Computed values

Cr$_4$Na$_3$F$_{12}$ [R$\bar{3}$]; r2SCAN+U; mean Bader basin volume V$_{Bader}$ of Na 8.5 Å3; mean Bader basin volume V$_{Bader}$ of Cr 9.6 Å3; mean Bader basin volume V$_{Bader}$ of F 14.7 Å3
MoGaBa$_2$O$_6$ [I4/mmm]; r2SCAN+U; mean Bader basin volume V$_{Bader}$ of Ba 20.4 Å3; mean Bader basin volume V$_{Bader}$ of Ga 7.2 Å3; mean Bader basin volume V$_{Bader}$ of Mo 9.3 Å3; mean Bader basin volume V$_{Bader}$ of O 12.1 Å3
TiZr$_2$N$_2$ [C2/m]; r2SCAN; mean Bader basin volume V$_{Bader}$ of Zr 14.2 Å3; mean Bader basin volume V$_{Bader}$ of Ti 14.2 Å3; mean Bader basin volume V$_{Bader}$ of N 12.4 Å3
Pt$_5$Rh$_5$V$_2$ [C2/m]; r2SCAN; mean Bader basin volume V$_{Bader}$ of V 8.9 Å3; mean Bader basin volume V$_{Bader}$ of Rh 14.1 Å3; mean Bader basin volume V$_{Bader}$ of Pt 16.3 Å3
Pa2RhC2 [No. 139]; r2SCAN; mean Bader basin volume V$_{Bader}$ of Pa 17.9 Å3; mean Bader basin volume V$_{Bader}$ of Rh 19.6 Å3; mean Bader basin volume V$_{Bader}$ of C 11.8 Å3
Mg$_4$KAs$_3$ [R$\bar{3}$m]; r2SCAN+rVV10; mean Bader basin volume V$_{Bader}$ of K 21.9 Å3; mean Bader basin volume V$_{Bader}$ of Mg 7.3 Å3; mean Bader basin volume V$_{Bader}$ of As 49.1 Å3
NaTlGe2Cl6 [No. 15]; r2SCAN+rVV10; mean Bader basin volume V$_{Bader}$ of Na 10.2 Å3; mean Bader basin volume V$_{Bader}$ of Tl 32.0 Å3; mean Bader basin volume V$_{Bader}$ of Ge 21.1 Å3; mean Bader basin volume V$_{Bader}$ of Cl 32.2 Å3
Ni$_5$MgAs$_3$ [Cmcm]; r2SCAN; mean Bader basin volume V$_{Bader}$ of Mg 7.0 Å3; mean Bader basin volume V$_{Bader}$ of Ni 12.1 Å3; mean Bader basin volume V$_{Bader}$ of As 20.3 Å3
CsAsTeO6 [P312]; r2SCAN; mean Bader basin volume V$_{Bader}$ of Cs 37.0 Å3; mean Bader basin volume V$_{Bader}$ of As 6.1 Å3; mean Bader basin volume V$_{Bader}$ of Te 8.8 Å3; mean Bader basin volume V$_{Bader}$ of O 15.1 Å3
C$_{12}$H$_{20}$N$_2$NiO$_{12}$ [P$\bar{1}$]; r2SCAN+U+rVV10; mean Bader basin volume V$_{Bader}$ of N 13.6 Å3; mean Bader basin volume V$_{Bader}$ of H 2.8 Å3; mean Bader basin volume V$_{Bader}$ of Ni 8.8 Å3; mean Bader basin volume V$_{Bader}$ of C 8.3 Å3; mean Bader basin volume V$_{Bader}$ of O 16.5 Å3
SnPt$_5$Sc$_6$ [P2/m]; r2SCAN; mean Bader basin volume V$_{Bader}$ of Sc 10.5 Å3; mean Bader basin volume V$_{Bader}$ of Pt 26.9 Å3; mean Bader basin volume V$_{Bader}$ of Sn 24.3 Å3
BeZnTe$_2$ [Cm]; r2SCAN+rVV10; mean Bader basin volume V$_{Bader}$ of Zn 16.3 Å3; mean Bader basin volume V$_{Bader}$ of Be 3.2 Å3; mean Bader basin volume V$_{Bader}$ of Te 40.7 Å3
AuPd$_3$Am$_2$Si$_4$ [P$\bar{4}$m2]; r2SCAN; mean Bader basin volume V$_{Bader}$ of Am 20.3 Å3; mean Bader basin volume V$_{Bader}$ of Pd 18.4 Å3; mean Bader basin volume V$_{Bader}$ of Au 21.1 Å3; mean Bader basin volume V$_{Bader}$ of Si 15.3 Å3
Sc6Co2Pd [Immm]; r2SCAN; mean Bader basin volume V$_{Bader}$ of Sc 14.6 Å3; mean Bader basin volume V$_{Bader}$ of Co 24.5 Å3; mean Bader basin volume V$_{Bader}$ of Pd 35.2 Å3
Fe$_{15}$Mn [Pm$\bar{3}$m]; r2SCAN; mean Bader basin volume V$_{Bader}$ of Mn 11.7 Å3; mean Bader basin volume V$_{Bader}$ of Fe 11.8 Å3
Td-tungsten ditelluride; r2SCAN+rVV10; mean Bader basin volume V$_{Bader}$ of W 16.0 Å3; mean Bader basin volume V$_{Bader}$ of Te 31.5 Å3
GdYPt4Sn2 [P-6m2]; r2SCAN; mean Bader basin volume V$_{Bader}$ of Gd 16.3 Å3; mean Bader basin volume V$_{Bader}$ of Y 14.4 Å3; mean Bader basin volume V$_{Bader}$ of Pt 23.3 Å3; mean Bader basin volume V$_{Bader}$ of Sn 19.3 Å3
TlCsCl$_4$ [P2$_1$/c]; r2SCAN+rVV10; mean Bader basin volume V$_{Bader}$ of Cs 37.9 Å3; mean Bader basin volume V$_{Bader}$ of Tl 21.9 Å3; mean Bader basin volume V$_{Bader}$ of Cl 33.8 Å3
CmAsO$_3$ [P2$_1$/m]; r2SCAN; Bader basin volume averaged over Cm sites 16.9 Å3; mean Bader basin volume V$_{Bader}$ of As 12.0 Å3; mean Bader basin volume V$_{Bader}$ of O 12.7 Å3
K2Li(SCN)3 [Pna21]; r2SCAN; mean Bader basin volume V$_{Bader}$ of K 21.6 Å3; mean Bader basin volume V$_{Bader}$ of Li 3.5 Å3; mean Bader basin volume V$_{Bader}$ of C 11.5 Å3; mean Bader basin volume V$_{Bader}$ of N 21.7 Å3; mean Bader basin volume V$_{Bader}$ of S 32.6 Å3
NbHfInO$_6$ [P$\bar{3}$1c]; r2SCAN; mean Bader basin volume V$_{Bader}$ of In 12.0 Å3; mean Bader basin volume V$_{Bader}$ of Hf 9.9 Å3; mean Bader basin volume V$_{Bader}$ of Nb 8.9 Å3; mean Bader basin volume V$_{Bader}$ of O 13.4 Å3
Ti12Ga3Ge [Pmmm]; r2SCAN; mean Bader basin volume V$_{Bader}$ of Ti 13.8 Å3; mean Bader basin volume V$_{Bader}$ of Ga 23.2 Å3; mean Bader basin volume V$_{Bader}$ of Ge 24.1 Å3
Ag$_2$Sr$_3$Ge$_3$ [Cmcm]; r2SCAN; mean Bader basin volume V$_{Bader}$ of Sr 20.4 Å3; mean Bader basin volume V$_{Bader}$ of Ag 26.9 Å3; mean Bader basin volume V$_{Bader}$ of Ge 31.7 Å3
GaAl2VO6 [R3]; r2SCAN+U; mean Bader basin volume V$_{Bader}$ of Ga 7.1 Å3; mean Bader basin volume V$_{Bader}$ of Al 3.2 Å3; mean Bader basin volume V$_{Bader}$ of V 7.8 Å3; mean Bader basin volume V$_{Bader}$ of O 11.8 Å3